Computed values

HSE06 (relaxed in HSE06) predicts that F on O's site in amorphous In-Ga oxide (In:Ga = 1:5) (remark: a learned potential made the glass; not checked against measurements) has a standard deviation over sites of the reaction energy for filling the O vacancy from ½F₂ (charge +2 when empty, +1 when filled, Fermi level at the CBM) of 0.77 eV.